We ran r²SCAN on a pair made of a C substitutional on Si and a Si vacancy in α-quartz SiO2 [P3221, #154] (charge 0, C1 symmetry, atom: the defect's O, with 2 O as neighbours) (remark: may depend on the cell's size and k-points) and found that its bond angle O-O-O is 107 degrees.